{"compound": "(10-10)-oriented InPdHf surface", "space_group": "P-62m, no. 189", "system": "d_slab = 6.6 Å", "method": "HSE06 hybrid DFT", "work function φ [eV]": 4.2}
{"compound": "Ni2Sn3", "system": "(0001) film, about 11 Å thick, with Co for the outermost Ni", "method": "HSE06 hybrid DFT", "remark": "doubtful", "work function φ [eV]": 3.9}
{"compound": "(11-20)-oriented Al2NbHf3C2 surface", "space_group": "P3m1, no. 156", "system": "d_slab = 8.0 Å", "method": "HSE06 hybrid DFT", "work function φ [eV]": 3.1}
{"compound": "(11-20)-oriented ZnPd2Mg6 surface", "space_group": "P-3m1, no. 164", "system": "d_slab = 6.9 Å", "method": "HSE06 hybrid DFT", "work function φ [eV]": 3.9}
{"compound": "(11-20)-oriented GaNb2N surface", "space_group": "P6_3/mmc, no. 194", "system": "d_slab = 7.8 Å", "method": "optPBE-vdW", "work function φ [eV]": 3.9}
{"compound": "(010)-oriented ZrY5Sb6 surface", "space_group": "C2/m, no. 12", "system": "d_slab = 12.8 Å", "method": "HSEsol", "work function φ [eV]": 3.6}
{"compound": "Ag7Cu2", "space_group": "C2/m", "system": "(100) surface, 13.0 Å film", "method": "BEEF-vdW", "remark": "doubtful", "work function φ [eV]": 4.3}
{"compound": "(100)-oriented Pt2CaGeSi surface", "space_group": "P4/nmm, no. 129", "system": "d_slab = 12.7 Å", "method": "r2SCAN+SOC", "work function φ [eV]": 4.1}
{"compound": "(010)-oriented Nb3Ti2N5 surface", "space_group": "C2/m, no. 12", "system": "d_slab = 6.5 Å", "method": "DFT (PBEsol)", "work function φ [eV]": 3.0}
{"compound": "(10-10)-oriented In3PtIr2Mg3 surface", "space_group": "P-62m, no. 189", "system": "d_slab = 13.2 Å", "method": "r2SCAN meta-GGA", "work function φ [eV]": 4.1}
{"compound": "Hf2Zn3", "space_group": "Cmcm", "system": "(001) surface, 6.3 Å film", "method": "HISS", "work function φ [eV]": 4.4}
{"compound": "(110)-oriented Ni2ZrSc surface", "space_group": "Fm-3m, no. 225", "system": "d_slab = 4.5 Å", "method": "GAM", "work function φ [eV]": 3.3}
{"compound": "(110)-oriented CoMoTa2 surface", "space_group": "P4/mmm, no. 123", "system": "d_slab = 6.7 Å", "method": "r2SCAN meta-GGA", "work function φ [eV]": 4.6}
{"compound": "Ge3C", "system": "(11-20) film, about 7 Å thick ({110} on the underlying cubic axes)", "method": "r2SCAN meta-GGA", "work function φ [eV]": 4.6}
{"compound": "Hf3TaRh2", "space_group": "P4/mmm", "system": "(110) surface, 6.9 Å film", "method": "r2SCAN meta-GGA", "work function φ [eV]": 4.1}
{"compound": "SrPdAuSn2", "space_group": "P4/nmm", "system": "(100) surface, 4.7 Å film", "method": "DFT-LDA", "work function φ [eV]": 3.5}
{"compound": "(001)-oriented Sn2CuBa surface", "space_group": "Cmcm, no. 63", "system": "d_slab = 4.6 Å", "method": "DFT (PBEsol)", "work function φ [eV]": 3.4}
{"compound": "AuYbSb", "system": "(10-10) thin film, approx. thickness 8 Å, Ag instead of the outermost Au", "method": "DFT-LDA", "work function φ [eV]": 4.4}
{"compound": "(100)-oriented GaNi2La2 surface", "space_group": "C2/c, no. 15", "system": "d_slab = 13.6 Å", "method": "DFT (PBEsol)", "work function φ [eV]": 2.5}
{"compound": "WTaS4", "space_group": "Pmmn, no. 59", "system": "freestanding sheet, N = 2 layers", "method": "r2SCAN+D3(BJ)+SOC", "work function φ [eV]": 6.0}
{"compound": "(311)-oriented bcc elemental chromium surface", "system": "d_slab = 3.8 Å", "method": "MS1", "remark": "doubtful", "work function φ [eV]": 3.9, "measured": "Cr (bcc, Im-3m): work function 4.6 eV"}
{"compound": "Ta10Nb3", "space_group": "P-1", "system": "(010) surface, 10.8 Å film", "method": "r2SCAN+SOC", "work function φ [eV]": 3.9}
{"compound": "θ-CuGa2", "space_group": "P4/mmm", "system": "(001) surface, 11.5 Å film", "method": "DFT-LDA", "remark": "doubtful", "work function φ [eV]": 4.9}
{"compound": "TaRh4Al5", "space_group": "P4/mmm", "system": "(110) surface, 8.3 Å film", "method": "HSE06 hybrid DFT", "work function φ [eV]": 4.6}